Within r2SCAN+rVV10 with HSE06 band edges + a hydrogenic model with r2SCAN's band mass, the gold interstitial (Au(i)) in alpha-GeTe (at Δμ(Au) = 0 eV vs. the element) (remark: a lower state may be missing; not checked against measurements) is found to have a defect formation energy at the valence band maximum (q = 0) of 1.71 eV.
The platinum interstitial (Pt(i)) in B-Ta2O5 (under the most favourable growth conditions for the dopant, Δμ_Pt = 0 eV relative to the elemental phase) was studied in r2SCAN with HSE06 band edges (remark: not converged with the cell's size; a lower state may be missing; an unsure finite-size correction; not checked against measurements), where its defect formation energy at the valence band maximum (q = +6) equals -8.21 eV.
Titanium incorporated on the boron sublattice (Ti(B)) in cubic BP (under the most favourable growth conditions for the dopant, Δμ_Ti = -2.24 eV and Δμ_B = -0.56 eV relative to the elemental phases) was studied in r2SCAN with HSE06 band edges (remark: not converged with the cell's size; the defect may not keep this charge in a larger cell; not checked against measurements), where its defect formation energy at the valence band maximum (q = +2) equals 5.09 eV.
Calcium incorporated on the silicon sublattice (Ca(Si)) in beta-Si3N4 (under the most favourable growth conditions for the dopant, Δμ_Ca = -2.37 eV and Δμ_Si = -1.6 eV relative to the elemental phases) was studied in r2SCAN with HSE06 band edges (remark: not converged with the cell's size; not checked against measurements), where its defect formation energy at the valence band maximum (q = 0) equals 6.62 eV, its defect formation energy at the valence band maximum (q = -1) equals 7.85 eV, its defect formation energy at the valence band maximum (q = -2) equals 10.05 eV and its formation energy for E_F in the middle of the band gap equals 4.29 eV.
Within r2SCAN with HSE06 band edges, Mn on Si's site in 4H-SiC (space group P63mc) (on the 2a site with 4 C neighbours at a mean 1.88 Å, in the growth that favours it most, with chemical potentials relative to the elements of -0.39 eV for Mn and -0.59 eV for Si) (remark: not checked against measurements) is found to have a defect formation energy at the valence band maximum (q = +1) of 1.22 eV, a defect formation energy at the valence band maximum (q = 0) of 2.68 eV, a defect formation energy at the valence band maximum (q = -1) of 4.58 eV, a defect formation energy at the valence band maximum (q = -2) of 7.06 eV and a formation energy for E_F in the middle of the band gap of 2.68 eV.
Carbon incorporated on the arsenic sublattice (C(As)) in InAs (under the most favourable growth conditions for the dopant, Δμ_C = 0 eV and Δμ_As = -0.72 eV relative to the elemental phases) was studied in r2SCAN+rVV10 with HSE06 band edges + a hydrogenic model with r2SCAN's band mass (remark: not checked against measurements), where its defect formation energy at the valence band maximum (q = 0) equals 2.90 eV.
Carbon incorporated on the hafnium sublattice (C(Hf)) in ferroelectric orthorhombic HfO2 (under the most favourable growth conditions for the dopant, Δμ_C = -1.89 eV and Δμ_Hf = -9.15 eV relative to the elemental phases) was studied in r2SCAN with HSE06 band edges (remark: not checked against measurements), where its defect formation energy at the valence band maximum (q = +4) equals -0.24 eV, its defect formation energy at the valence band maximum (q = +3) equals 0.15 eV, its defect formation energy at the valence band maximum (q = +2) equals 0.73 eV, its defect formation energy at the valence band maximum (q = 0) equals 2.27 eV, its defect formation energy at the valence band maximum (q = -1) equals 6.99 eV and its defect formation energy at the valence band maximum (q = -2) equals 10.42 eV.
The aluminum interstitial (Al(i)) in cubic BAs (space group F-43m, no. 216) (under the most favourable growth conditions for the dopant, Δμ_Al = -1.25 eV relative to the elemental phase) was studied in r2SCAN with HSE06 band edges (remark: a lower state may be missing; an unsure finite-size correction; not checked against measurements), where its defect formation energy at the valence band maximum (q = +3) equals 5.57 eV.